DFT results

the learned potential PET-OMat, at its own relaxed structure and not DFT's predicts that NdRh6TlB2 (No. 225) has a volume, as a learned potential alone relaxes it of 14.97 Å³ per atom, a formation energy, as a learned potential alone relaxes it of -0.412 eV per atom and an energy above rivals, as a learned potential alone relaxes it of 26 meV per atom.

the learned potential PET-MAD, at its own relaxed structure and not DFT's predicts that Sc6Mg3Pd5Si4 (P-62m) has a volume, as a learned potential alone relaxes it of 17.89 Å³ per atom, a formation energy, as a learned potential alone relaxes it of -0.774 eV per atom and an energy above rivals, as a learned potential alone relaxes it of 93 meV per atom.

the learned potential PET-OMATPES, at its own relaxed structure and not DFT's gives VSiP (Pnma) a volume, as a learned potential alone relaxes it of 13.07 Å³ per atom, a formation energy, as a learned potential alone relaxes it of -0.501 eV per atom and an energy above rivals, as a learned potential alone relaxes it of 86 meV per atom.

the learned potential PET-MAD, at its own relaxed structure and not DFT's predicts that CaB2O4 (No. 182) has a volume, as a learned potential alone relaxes it of 9.14 Å³ per atom, a formation energy, as a learned potential alone relaxes it of -2.874 eV per atom and an energy above rivals, as a learned potential alone relaxes it of 67 meV per atom.

a learned potential, which relaxed it where DFT didn't predicts that BaMn2N2 (No. 139) has a volume, as a learned potential alone relaxes it of 13.90 Å³ per atom, a formation energy, as a learned potential alone relaxes it of -0.423 eV per atom and an energy above rivals, as a learned potential alone relaxes it of 94 meV per atom.

the learned potential PET-OMATPES, at its own relaxed structure and not DFT's predicts that NaLiMnO3 (P-1) has a volume, as a learned potential alone relaxes it of 10.81 Å³ per atom, a formation energy, as a learned potential alone relaxes it of -2.014 eV per atom and an energy above rivals, as a learned potential alone relaxes it of 129 meV per atom.

the learned potential PET-OMATPES, at its own relaxed structure and not DFT's predicts that Eu2S3O12 (R32) has a volume, as a learned potential alone relaxes it of 18.16 Å³ per atom, a formation energy, as a learned potential alone relaxes it of -2.074 eV per atom and an energy above rivals, as a learned potential alone relaxes it of 36 meV per atom.

a learned potential, which relaxed it where DFT didn't predicts that KAlTiO4 (No. 36) has a volume, as a learned potential alone relaxes it of 10.77 Å³ per atom, a formation energy, as a learned potential alone relaxes it of -2.897 eV per atom and an energy above rivals, as a learned potential alone relaxes it of 221 meV per atom.

a learned potential, which relaxed it where DFT didn't gives Co2As2O5 (No. 5) a volume, as a learned potential alone relaxes it of 15.57 Å³ per atom, a formation energy, as a learned potential alone relaxes it of -1.298 eV per atom and an energy above rivals, as a learned potential alone relaxes it of 78 meV per atom.

a learned potential, which relaxed it where DFT didn't predicts that Zr3Nb2BeGe3 (No. 193) has a volume, as a learned potential alone relaxes it of 16.87 Å³ per atom, a formation energy, as a learned potential alone relaxes it of -0.705 eV per atom and an energy above rivals, as a learned potential alone relaxes it of 28 meV per atom.

a learned potential, which relaxed it where DFT didn't predicts that BeB2O4 (No. 147) has a volume, as a learned potential alone relaxes it of 8.54 Å³ per atom, a formation energy, as a learned potential alone relaxes it of -2.651 eV per atom and an energy above rivals, as a learned potential alone relaxes it of 180 meV per atom.

a learned potential, which relaxed it where DFT didn't predicts that Er6NiSi2 (P-62m) has a volume, as a learned potential alone relaxes it of 23.27 Å³ per atom, a formation energy, as a learned potential alone relaxes it of -0.474 eV per atom and an energy above rivals, as a learned potential alone relaxes it of 79 meV per atom.

a learned potential, which relaxed it where DFT didn't predicts that Hf3Mo2Ir3 (No. 193) has a volume, as a learned potential alone relaxes it of 17.26 Å³ per atom, a formation energy, as a learned potential alone relaxes it of -0.610 eV per atom and an energy above rivals, as a learned potential alone relaxes it of 130 meV per atom.

a learned potential, which relaxed it where DFT didn't predicts that Ti3Fe4Ge4 (No. 71) has a volume, as a learned potential alone relaxes it of 14.10 Å³ per atom, a formation energy, as a learned potential alone relaxes it of -0.332 eV per atom and an energy above rivals, as a learned potential alone relaxes it of 96 meV per atom.

a learned potential, which relaxed it where DFT didn't predicts that Lu5Mg4Ir (P4/mcc) has a volume, as a learned potential alone relaxes it of 25.96 Å³ per atom, a formation energy, as a learned potential alone relaxes it of -0.153 eV per atom and an energy above rivals, as a learned potential alone relaxes it of 121 meV per atom.

a learned potential, which relaxed it where DFT didn't predicts that Sr4Co4O11 (No. 166) has a volume, as a learned potential alone relaxes it of 12.53 Å³ per atom, a formation energy, as a learned potential alone relaxes it of -2.005 eV per atom and an energy above rivals, as a learned potential alone relaxes it of 116 meV per atom.

the learned potential PET-MAD, at its own relaxed structure and not DFT's gives LiCaPtSn (No. 216) a volume, as a learned potential alone relaxes it of 19.24 Å³ per atom, a formation energy, as a learned potential alone relaxes it of -0.771 eV per atom and an energy above rivals, as a learned potential alone relaxes it of 55 meV per atom.

a learned potential, which relaxed it where DFT didn't predicts that SrCoSe2O6 (No. 14) has a volume, as a learned potential alone relaxes it of 13.54 Å³ per atom, a formation energy, as a learned potential alone relaxes it of -1.611 eV per atom and an energy above rivals, as a learned potential alone relaxes it of 52 meV per atom.

a learned potential, which relaxed it where DFT didn't gives Ti5Be2B4 (Immm) a volume, as a learned potential alone relaxes it of 10.83 Å³ per atom, a formation energy, as a learned potential alone relaxes it of -0.619 eV per atom and an energy above rivals, as a learned potential alone relaxes it of 23 meV per atom.

the learned potential PET-MAD, at its own relaxed structure and not DFT's gives Cu2MoO4 (No. 88) a volume, as a learned potential alone relaxes it of 66.10 Å³ per atom, a formation energy, as a learned potential alone relaxes it of -1.194 eV per atom and an energy above rivals, as a learned potential alone relaxes it of 206 meV per atom.

a learned potential, which relaxed it where DFT didn't gives K2Tl8Se5 (No. 5) a volume, as a learned potential alone relaxes it of 30.32 Å³ per atom, a formation energy, as a learned potential alone relaxes it of -0.499 eV per atom and an energy above rivals, as a learned potential alone relaxes it of 31 meV per atom.

a learned potential, which relaxed it where DFT didn't predicts that InSeI (No. 156) has a volume, as a learned potential alone relaxes it of 30.11 Å³ per atom, a formation energy, as a learned potential alone relaxes it of -0.637 eV per atom and an energy above rivals, as a learned potential alone relaxes it of 31 meV per atom.

a learned potential, which relaxed it where DFT didn't predicts that BaMn2GaBi (No. 107) has a volume, as a learned potential alone relaxes it of 25.66 Å³ per atom, a formation energy, as a learned potential alone relaxes it of -0.315 eV per atom and an energy above rivals, as a learned potential alone relaxes it of 188 meV per atom.

a learned potential, which relaxed it where DFT didn't gives Fe4Ti3O12 (No. 1) a volume, as a learned potential alone relaxes it of 10.51 Å³ per atom and a formation energy, as a learned potential alone relaxes it of -2.397 eV per atom.